PBEsol predicts that HfW2NbSi4 (Pm) has a density of states within about 0.2 eV of the Fermi energy of 0.424 states/eV per atom, a Hill-averaged shear modulus G_H of 109.5 GPa, a polycrystalline Young's modulus (Hill) of 278.9 GPa, a ν_H of 0.273, a polycrystalline P-wave velocity of 5.803 km s⁻¹ and a polycrystalline transverse sound velocity of 3.243 km s⁻¹.

PBEsol gives indium gallium zinc oxide (InGaZnO4) (R3m) (remark: without LO-TO splitting) a highest optical phonon frequency at Γ of 626 cm^-1.